polar o-HfO2 co-doped on the cation sublattice with Y (3.12%) and Nb (3.12%), fully relaxed, one Hf30YNbO64 special quasirandom structure (SQS), single-domain, x_1 along the long axis and x_3 along P, with P referenced to fluorite
functional: r2SCAN+rVV10
remark: not checked against measurements
stiffness coefficient C44: 97 GPa
stiffness coefficient C55: 97 GPa
stiffness coefficient C66: 139 GPa

vacancy-compensated La-doped Pca2₁ ZrO2, La on 6.25% of cation sites and vacancies on 1.56% of O sites, (111) film, -2% biaxial strain, Zr30La2O63 SQS cell, single domain, axis 1 = long axis, axis 3 ∥ P (fluorite reference)
functional: DFT (r2SCAN)
remark: not checked against measurements
stiffness coefficient C44: 78 GPa
stiffness coefficient C55: 71 GPa
stiffness coefficient C66: 103 GPa